First-principles data

| formula | system | theory | remark | free energy of activation ΔG_act (25 °C, max. rise from reactants or any prior minimum) [kJ mol⁻¹] |
|---|---|---|---|---|
| aqueous Si-Si bond cleavage of SiH₂-Si by water with H₃PO₄ assisting, ten-atom silicon cage capped with H, edge site, as on the (100) face (cluster model) | 3 added explicit waters, c(etchant) = 1 mol/L, direct no-adduct path instead of the lowest path located | ωB97M-V/C-PCM//B3LYP-D4 | this method missed its lab check | 138.8 |